| compound | space group | functional | result |
|---|---|---|---|
| Sc2RuGa | P4/mmm | r2SCAN meta-GGA | interband ε2 (0.5 eV) 27; interband ε2 (0.75 eV) 22; interband ε2 (1 eV) 23; interband ε2 (1.25 eV) 27; interband ε2 (1.5 eV) 24; interband ε2 (2 eV) 17 |
| Pt2ZnIn2 | P-3m1 | r2SCAN meta-GGA | interband ε2 (0.5 eV) 20; interband ε2 (0.75 eV) 22; interband ε2 (1 eV) 16; interband ε2 (1.25 eV) 13; interband ε2 (1.5 eV) 8.9; interband ε2 (2 eV) 9.1 |
| Hf2Rh9Sn | P4/mmm | r2SCAN meta-GGA | interband ε2 (3 eV) 20; interband ε2 (5 eV) 10 |
| V2SiC | P63/mmc | r2SCAN meta-GGA | interband ε2 (3 eV) 13; interband ε2 (5 eV) 15 |
| MnAgAuAl | F-43m | r2SCAN meta-GGA | interband ε2 (3 eV) 13; interband ε2 (5 eV) 6.4 |
| Ni4Zn | R-3m | r2SCAN meta-GGA | interband ε2 (3 eV) 9.9; interband ε2 (5 eV) 7.9 |
| Ta4MoCr | P4/mmm | r2SCAN meta-GGA | interband ε2 (3 eV) 22; interband ε2 (5 eV) 14 |
| Pd2TaAl | P4/mmm | r2SCAN meta-GGA | interband ε2 (3 eV) 8.5; interband ε2 (5 eV) 11 |
| BaCu2As4 | Fddd | r2SCAN meta-GGA | interband ε2 (0.5 eV) 17; interband ε2 (0.75 eV) 16; interband ε2 (1 eV) 12; interband ε2 (1.25 eV) 11; interband ε2 (1.5 eV) 12; interband ε2 (2 eV) 14 |
| HfRh5P | P4/mmm | r2SCAN meta-GGA | interband ε2 (0.5 eV) 68; interband ε2 (0.75 eV) 51; interband ε2 (1 eV) 33; interband ε2 (1.25 eV) 27; interband ε2 (1.5 eV) 22; interband ε2 (2 eV) 19 |
| Sc4Te5Se | C2/m | r2SCAN+rVV10 | interband ε2 (3 eV) 8.2; interband ε2 (5 eV) 6.6 |
| Ba2Sb2As | Immm | r2SCAN+rVV10 | interband ε2 (3 eV) 10; interband ε2 (5 eV) 6.7 |
| Mg4Cu2In3 | C2/m | r2SCAN meta-GGA | interband ε2 (0.5 eV) 86; interband ε2 (0.75 eV) 66; interband ε2 (1 eV) 47; interband ε2 (1.25 eV) 34; interband ε2 (1.5 eV) 29; interband ε2 (2 eV) 27 |
| Rh2CuZn3 | Cmmm | r2SCAN meta-GGA | interband ε2 (3 eV) 11; interband ε2 (5 eV) 8.7 |
| YSi2 | P6/mmm | r2SCAN meta-GGA | interband ε2 (0.5 eV) 23; interband ε2 (0.75 eV) 25; interband ε2 (1 eV) 34; interband ε2 (1.25 eV) 39; interband ε2 (1.5 eV) 41; interband ε2 (2 eV) 21 |
| Ba3Ni4Ge4 | Immm | r2SCAN meta-GGA | interband ε2 (0.5 eV) 55; interband ε2 (0.75 eV) 40; interband ε2 (1 eV) 37; interband ε2 (1.25 eV) 18; interband ε2 (1.5 eV) 17; interband ε2 (2 eV) 12 |